Calculated properties

tetragonal FePr2RuSi2 (space group P-4m2) / r2SCAN meta-GGA / compression modulus: 73 GPa
monoclinic Ba3P3Sn (space group P2_1/c) / r²SCAN+rVV10 / density: 4.70 g cm⁻³ / decomposition energy ΔEd (compound minus competing phases): -12 meV per atom / E_coh per atom: 4.09 eV atom⁻¹
tetragonal AlRh4Zn3 (space group P4/mmm) / r2SCAN meta-GGA / elongation of the equilibrium crystal shape: 1 / degree of flatness of the equilibrium particle shape: 1.02 / area-averaged γ of the equilibrium crystal shape (ECS): 2.05 J/m² / energy of formation of a 5 nm nanocrystal: -0.437 eV atom⁻¹ / sphericity of the Wulff shape: 0.94
(211) cubic Ga2Ho3Ni6 surface (space group Im-3m), no spin / r2SCAN meta-GGA / specific surface energy: 1.75 J/m²
orthorhombic LaO9Ta3 (space group Cmcm) / r²SCAN+rVV10 / density: 7.90 g cm⁻³ / E_coh per atom: 7.49 eV atom⁻¹
(001) orthorhombic IrLa4Ni3 surface (space group Pmm2), no spin / DFT-LDA / specific surface energy: 0.76 J/m²
V5SiC2 (space group I4/mcm), interstitial O / DFT-LDA / Eb of one added O atom: 1.96 eV / partial atomic volume of a single added O atom: 7.9 Å³ / change in total magnetic moment of the cell on adding one O atom: 0.00 Bohr magnetons
cubic GeSi7 (space group P-43m) / HSE06 hybrid DFT / computed direct band gap: 0.97 eV / computed Eg^SOC: 0.94 eV
tetragonal Ag4Na8Rb (space group I4/mmm) / r2SCAN meta-GGA / density: 3.22 g cm⁻³ / decomposition energy ΔEd (compound minus competing phases): 67 meV per atom / E_coh per atom: 1.57 eV atom⁻¹ / total DOS at the Fermi energy: 0.34 per eV per atom
rock-salt scandium(III) nitride, V_N^0 center / r2SCAN meta-GGA / net moment change per monovacancy (ΔM_vac): 0.00 Bohr magnetons
rhombohedral Al4CuInS8 (space group R3m) / r2SCAN meta-GGA / ΔHf: -1.06 eV atom⁻¹
monoclinic PbRhSr (space group C2/m) / r2SCAN meta-GGA / ΔHf: -0.53 eV atom⁻¹